Computed values

Within DFT (r2SCAN), K2MgH3F [Immm] is found to have a static permittivity of 6.9.
Within DFT (r2SCAN), Sr2SiO4 (strontium orthosilicate) [I4/mmm, no. 139] (on the lattice of Ca2SiO4) is found to have a static permittivity of 10.6.
Rb3RhF6 [R-3] was studied in DFT (r2SCAN), where its static permittivity equals 5.7.
Within DFT (PBEsol), LiLuC2O6 [R-3, no. 148] (+2.4% uniaxial strain along [0001]) is found to have a static permittivity of 12.6.
PdTl2F6 [Fm-3m, no. 225] was studied in DFT (PBEsol) (remark: doubtful: two programs disagree under PBEsol), where its static permittivity equals 16.1.
NaYSeTe [I212121] (-0.8% biaxial strain in the (001) plane) was studied in DFT (r2SCAN), where its static permittivity equals 9.1.
Within DFT (r2SCAN), wurtzite-derived Mg2PN3 (+1% uniaxial strain along [001], other dimensions held) is found to have a static permittivity of 9.3.
33R-silicon carbide [R3m, no. 160] (+0.5% biaxial strain in the (11-20) plane) was studied in DFT (PBEsol), where its static permittivity equals 10.7. As measured, unstrained SiC (α, P63mc) has a static permittivity of 9.7 (static (0 Hz)).
Cs3RbN6I2 [P4] was studied in DFT (PBEsol), where its static permittivity equals 6.9.
Within DFT (PBEsol), Ba2GaNbO6 [Fm-3m, no. 225] is found to have a static permittivity of 31.2.
Within DFT (r2SCAN), HfGeO4 [I41/a] (-1.2% uniaxial strain along [100]) is found to have a static permittivity of 16.1.
Within DFT (PBEsol), B3N2P [I-4m2, no. 119] is found to have a static permittivity of 9.9.
Within DFT (r2SCAN), NaAg3HfSe4 [P-43m, no. 215] is found to have a static permittivity of 6.9.
Within DFT (r2SCAN), Ca2CdAs2 [Cmc21, no. 36] is found to have a static permittivity of 17.1.
Within DFT (PBEsol), SrCaS2O8 [R-3, no. 148] is found to have a static permittivity of 10.7.
Within DFT (r2SCAN), Sc3In3Ga2N8 [P2/m, no. 10] is found to have a static permittivity of 74.3.
LiAlSn2O6 [R3] was studied in DFT (PBEsol), where its static permittivity equals 12.1.
MgGeP2 (magnesium germanium phosphide) [Pna21, no. 33] was studied in DFT (PBEsol), where its static permittivity equals 11.9.
Zr3Ge3N8 [R-3m, no. 166] was studied in DFT (PBEsol), where its static permittivity equals 32.5.
CdB2PbO6 [R-3] (+1.2% biaxial strain in the (10-10) plane) was studied in DFT (PBEsol), where its static permittivity equals 12.3.
RbAcSeTe [R3m] was studied in DFT (r2SCAN), where its static permittivity equals 10.8.
Within DFT (r2SCAN), Mg2RuH6 [Fm-3m] is found to have a static permittivity of 17.3.
Within DFT (PBEsol), K5H4F [R-3m, no. 166] is found to have a static permittivity of 7.5.
Cs2CaBr2I2 [I4/mmm] was studied in DFT (PBEsol), where its static permittivity equals 7.5.
Ca2LaNbO6 [R3, no. 146] was studied in DFT (r2SCAN), where its static permittivity equals 21.1. Experiment gives Ca(La0.5Nb0.5)O3 (alloy, perovskite, P21/c) a static permittivity of 23 (ceramic, microwave frequency).
Cs2NaLuF6 [Fm-3m] was studied in DFT (PBEsol), where its static permittivity equals 8.9.
Within DFT (PBEsol), Cs3RbHFBr2 [Pm, no. 6] is found to have a static permittivity of 11.6.
Sr3As2 (strontium arsenide) [P-3m1, no. 164] was studied in DFT (r2SCAN) (remark: doubtful: it relaxed to a cell whose proportions differ from the given one's by over 8%), where its static permittivity equals 14.9.
InAl3P3As [P3m1, no. 156] (on the lattice of GaAl3P3As) was studied in DFT (PBEsol), where its static permittivity equals 11.1.
Within DFT (PBEsol), KTlI2 [R3m] (+3% uniaxial strain along [11-20]) is found to have a static permittivity of 10.0.
Within DFT (PBEsol), K2MgGeSe4 [I-42m, no. 121] (+3.6% biaxial strain in the (110) plane) is found to have a static permittivity of 9.4.
Mo3WO12 [P1, no. 1] (-1.5% biaxial strain in the (001) plane) was studied in DFT (r2SCAN), where its static permittivity equals 28.6.